At the GGA-PBEsol level, ZrSiS (P4/nmm) (+1.2% biaxial strain in the (001) plane) shows a minimum optical phonon frequency ω_min at the Γ point (imaginary modes negative) of 127.9 1/cm. At the GGA-PBE level, Cd2TeSe (P-4m2, tetragonal) shows a minimum optical phonon frequency ω_min at the Γ point (imaginary modes negative) of 38.65 1/cm. At the PET-OMat-S (machine-learned potential) level, Sn2SeTe (R-3m, rhombohedral) (at 1.5 GPa) shows a minimum optical phonon frequency ω_min at the Γ point (imaginary modes negative) of 25.19 1/cm. According to GFN1-xTB (tight binding), PbSi5N8 (R-3m, rhombohedral) has a minimum optical phonon frequency ω_min at the Γ point (imaginary modes negative) of 136.7 1/cm. According to GGA-PBEsol, Sn3GeO8 (P2, monoclinic) has a minimum optical phonon frequency ω_min at the Γ point (imaginary modes negative) of 142.7 1/cm. According to PET-OMat-S (machine-learned potential), a free-standing 2D crystal of ZnCdCl4 (+1% biaxial strain in its plane) has a minimum optical phonon frequency ω_min at the Γ point (imaginary modes negative) of 51.92 1/cm. At the GGA-PBEsol level, a sheet of HfSSe shows a minimum optical phonon frequency ω_min at the Γ point (imaginary modes negative) of 111.3 1/cm. According to GGA-PBE, 2H delafossite copper aluminum dioxide has a minimum optical phonon frequency ω_min at the Γ point (imaginary modes negative) of 75.17 1/cm. At the WC level, Heusler AlRu2Ta (Fm-3m, cubic) shows a minimum optical phonon frequency ω_min at the Γ point (imaginary modes negative) of 173.8 1/cm. At the MACE-MPA-0 (machine-learned potential) level, NbZrC2 (Pmmn, orthorhombic) shows a minimum optical phonon frequency ω_min at the Γ point (imaginary modes negative) of 135.7 1/cm. At the DFT-LDA level, In3P2As (P3m1, trigonal) (+0.75% biaxial strain in the (0001) plane) shows a minimum optical phonon frequency ω_min at the Γ point (imaginary modes negative) of 42.53 1/cm. At the LCBOP (force field) level, lonsdaleite (carbon) (P63/mmc, hexagonal) (+2% biaxial strain in the (0001) plane) shows a minimum optical phonon frequency ω_min at the Γ point (imaginary modes negative) of 678.5 1/cm. According to PET-OMat-S (machine-learned potential), BiLiCa (P4/nmm, tetragonal) has a minimum optical phonon frequency ω_min at the Γ point (imaginary modes negative) of 55.72 1/cm. According to GGA-PBEsol, Sn2Si3 (Cm, monoclinic) (-1% biaxial strain in the (001) plane) has a minimum optical phonon frequency ω_min at the Γ point (imaginary modes negative) of 56.84 1/cm. At the PET-OMat-S (machine-learned potential) level, Sn2GeSi (P-4m2) (-1% biaxial strain in the (001) plane) shows a minimum optical phonon frequency ω_min at the Γ point (imaginary modes negative) of 53.99 1/cm. According to SevenNet-l3i5 (machine-learned potential), Hf2SrPbO6 (Amm2, orthorhombic) has a minimum optical phonon frequency ω_min at the Γ point (imaginary modes negative) of -36.99 1/cm. At the PET-OMat-S (machine-learned potential) level, VCrTa3C5 (R3m, rhombohedral) shows a minimum optical phonon frequency ω_min at the Γ point (imaginary modes negative) of 75.87 1/cm. According to PET-OMat-S (machine-learned potential), NbHf4N5 (I4/mmm, tetragonal) has a minimum optical phonon frequency ω_min at the Γ point (imaginary modes negative) of 74.47 1/cm. According to GGA-PBE, low quartz (silicon(IV) oxide) (-3.6% uniaxial strain along [0001], other dimensions held) has a minimum optical phonon frequency ω_min at the Γ point (imaginary modes negative) of 122.8 1/cm and an average high-frequency dielectric constant of 2.463. When unstrained SiO2 (α-quartz, P3121) is measured, the electronic permittivity is 2.4. At the PET-OMat-S+D3(BJ) (machine-learned potential) level, InScN2 (R-3m, rhombohedral) (+0.75% biaxial strain in the (0001) plane) shows a minimum optical phonon frequency ω_min at the Γ point (imaginary modes negative) of 141.9 1/cm. At the GGA-PBEsol level, Ge3Si (P3m1) shows a minimum optical phonon frequency ω_min at the Γ point (imaginary modes negative) of 49.50 1/cm. According to SevenNet-0 (machine-learned potential), Co6MoTi (P4/mmm, tetragonal) has a minimum optical phonon frequency ω_min at the Γ point (imaginary modes negative) of 99.77 1/cm. According to GGA-PBE, HfMg4N4 (P-43m, cubic) has a minimum optical phonon frequency ω_min at the Γ point (imaginary modes negative) of 194.0 1/cm, an average high-frequency dielectric constant of 5.583, an orientationally averaged refractive index in the long-wavelength limit of 2.363 and a birefringence Δn (ne − no) of 0.000. At the MACE-MPA-0 (machine-learned potential) level, Na7AgO4 (R-3m, rhombohedral) shows a minimum optical phonon frequency ω_min at the Γ point (imaginary modes negative) of -104.2 1/cm.